DFT-r2SCAN run on Hf2NbC3 [Immm] finished: mean atomic volume = 12.0 A^3/atom
r2SCAN+rVV10 run on Cs4CuSb2Br12 [C2/m] finished: mean atomic volume = 33.8 A^3/atom
DFT-r2SCAN run on Mn2CoRu [P4/mmm] finished: E_f = -0.14 eV/atom
r2SCAN+rVV10 shifted to the HSE06 gap run on C15H16FeO2 [P21] finished: direct-transition absorption onset at α = 1 × 10⁴ cm⁻¹ = 5.02 eV, computed absorption threshold measured from the band-gap energy = 0.10 eV, direct-transition absorption onset at α = 10 × 10⁴ cm⁻¹ = 6.61 eV, direct contribution to the absorption coefficient at 589 nm = 0.00 per μm, ideal solar cell efficiency for a 0.5 μm thick absorber with direct absorption only = 0.0 %
DFT-HSE06 run on KHgMnBr5 [C2/c] finished: max abs(m) in Mn atomic spheres = 4.42 μB
DFT-r2SCAN run on HfPd8In2 [C2/m] finished: dNN(Pd–In) = 2.71 Å, dNN(Hf–Pd) = 2.75 Å, dNN(Pd–Pd) = 2.76 Å
DFT-r2SCAN run on Sc6BiAs3P2 [C2/m] finished: Sc 3d partial density of states at the Fermi level per eV per Sc atom = 0.18, Bi 6s partial density of states at the Fermi level per eV per Bi atom = 0.001, Bi 6p partial density of states at the Fermi level per eV per Bi atom = 0.19, As 4s partial density of states at the Fermi level per eV per As atom = 0.001, As 4p partial density of states at the Fermi level per eV per As atom = 0.079, P 3p partial density of states at the Fermi level per eV per P atom = 0.060
r2SCAN+rVV10 run on Ba2SeS6 [P-1] finished: mean atomic volume = 27.6 A^3/atom
DFT-r2SCAN run on HfNbAg2Ge4 [P4mm] finished: avg. Im ε_inter for λ from 800 to 2500 nm = 36
DFT-r2SCAN run on Y3ZrZn2 [P4/mmm] finished: density of states at the Fermi level = 0.92 per eV per atom
DFT-r2SCAN run on La3Ag4Ga2 [C2/m] finished: ε2 at 3 eV excluding the intraband (Drude) term = 6.7, ε2 at 5 eV excluding the intraband (Drude) term = 6.3
r2SCAN+rVV10 run on BaSrCuGe [R3m] finished: 450 nm reflectance = 36 %, 550 nm reflectance = 37 %, 633 nm reflectance = 39 %, 650 nm reflectance = 40 %
r2SCAN+rVV10 run on TeSe2 [P2] finished: bulk/shear modulus ratio = 1.83, vl = 2.60 km/s, transverse wave speed cT = 1.46 km/s, Debye velocity = 1.62 km/s, characteristic Debye temperature Θ = 157 K, minimum lattice thermal conductivity = 0.32 W m-1 K-1
r2SCAN+rVV10 run on PtC4N2H16Cl6 [Immm] finished: average partial charge on nitrogen by Bader partitioning = -1.10 e, average partial charge on hydrogen by Bader partitioning = 0.18 e, average partial charge on platinum by Bader partitioning = 1.08 e, average partial charge on carbon by Bader partitioning = 0.27 e, average partial charge on chlorine by Bader partitioning = -0.46 e
DFT-r2SCAN run on Y3Ni4Ga4 [I-43m] finished: electric field gradient Vzz at Ga = -9.45 ×10²¹ V/m², asymmetry parameter of the electric field gradient at Ga = 0.00, unsigned quadrupole coupling constant (QCC) of Ga = 39.1 MHz, position of the highest-frequency peak in the gallium NQR spectrum = 19.5 MHz
DFT-r2SCAN run on CrMn2AsN [I-42m] finished: relative change in magnetic moment per unit volumetric strain, (dM/M)/(dV/V) = 0.78, bulk modulus (K) = 86.9 GPa